alpha-quartz silica, C incorporated on the Si sublattice paired with K at an interstitial site (C_Si–Kᵢ), charge +1, atom: C with 4 O at 1.36 to 1.43 Å and 1 K at 2.95 Å, part of the defect / HSE06 ΔSCF on r2SCAN geometries (remark: such values missed their lab check) / C 1s core-level binding energy shift relative to substitutional C on the Si site in charge state 0 0.97 eV